Simulation summary

rev-vdW-DF2 run on CH3C(O)CHC(CH2)O adsorbed on Si-terminated CoSi2(111) finished: shortest bond from adsorbate C to surface Si = 2.00 Å, shortest bond from adsorbate O to surface Si = 1.78 Å, shortest bond from adsorbate O to surface Co = 2.08 Å, longest C-C bond length within the adsorbate = 1.49 Å, longest C-O bond length within the adsorbate = 1.34 Å
r2SCAN+rVV10 run on clean NiSi(010) with adsorbed CF₂, face indexed in Pnma with b the shortest axis, non-dissociative adsorption, θ = 0.89 nm⁻² (remark: the thin slab distorts; the surface is metastable, as it has a lower form; at best metastable, as a reacted form is lower in r2SCAN+rVV10; a bond of the surface opens) finished: shortest bond from adsorbate C to surface Si = 1.99 Å, largest change in C-F bond length on adsorption = 0.109 Å
rev-vdW-DF2 run on cyclo[CH₂CHCHCHCHCH]/C54-TiSi₂(111), Si-terminated finished: shortest bond from adsorbate C to surface Si = 2.00 Å, longest C-C bond length within the adsorbate = 1.52 Å
rev-vdW-DF2 run on CH₂CHCHCH adsorbed on Si-terminated t-MoSi₂(112) finished: shortest bond from adsorbate C to surface Si = 1.82 Å, shortest bond from adsorbate C to surface Mo = 2.46 Å, longest C-H bond length within the adsorbate = 1.10 Å, longest C-C bond length within the adsorbate = 1.48 Å
rev-vdW-DF2 run on CH₃CHCH₂ adsorbed on the Si-precovered (15.4 nm⁻²), Co/Si-terminated (100) surface of CoSi, 1.17 nm² surface supercell (remark: the surface itself rearranges) finished: shortest bond from adsorbate C to surface Si = 1.91 Å, longest C-H bond length within the adsorbate = 1.11 Å, longest C-C bond length within the adsorbate = 1.54 Å
rev-vdW-DF2 run on CH₂C(CH₂)NH(ads) on NiSi₂(111) with Si termination finished: shortest bond from adsorbate C to surface Si = 2.00 Å, shortest bond from adsorbate N to surface Si = 1.89 Å, C-H bond length within the adsorbate = 1.10 Å, longest C-C bond length within the adsorbate = 1.47 Å, C-N bond length within the adsorbate = 1.37 Å, N-H bond length within the adsorbate = 1.03 Å
rev-vdW-DF2 run on cyclo[CH(SiH₃)CHCHCHCH]* on Si-terminated PtSi(011) (lattice axes b < a < c) finished: shortest bond from adsorbate C to surface Si = 1.94 Å, Si-H bond length within the adsorbate = 1.49 Å, Si-C bond length within the adsorbate = 1.90 Å, longest C-C bond length within the adsorbate = 1.57 Å